unsupported 6-cation-layer (001) slab cleaved from ferroelectric o-ZrO2 (Pca21), polar axis along c, 1×2 supercell (53 Å²) with 2 OH⁻ adsorbed on the positive surface and 2 H⁺ on the negative surface, 1 Be substituting for Zr and 1 oxygen vacancy, dopants in the outermost cation layer of the positive polar surface | r2SCAN+rVV10 (remark: not checked against measurements; includes a lasting rearrangement of the host) | average ECN of Be: 3.0 | average Be bond length: 1.575 Å | average Bader charge of Be: 1.73 e | d_min(Be–V_O): 2.57 Å | mean per-bond change in bond vector at large distances from the dopants: 0.01 Å